First-principles data

a-InGaZnO4 (low density, 4.75 g/cc), O atom (bonded to 2 In, 1 Ga and 1 Zn; to 2 In and 1 Ga without the defect; 3.99 Å from the defect) at interstitial H (charge +1; as a hydroxyl; nearest metals Zn at 2.4 Å, In at 2.5 Å, Zn at 2.6 Å, Ga at 3.3 Å and Ga at 3.7 Å)
functional: LAK on r²SCAN geometries
remark: such values missed their lab check; a learned potential made the glass
¹⁷O quadrupole coupling constant (C_Q): 2.14 MHz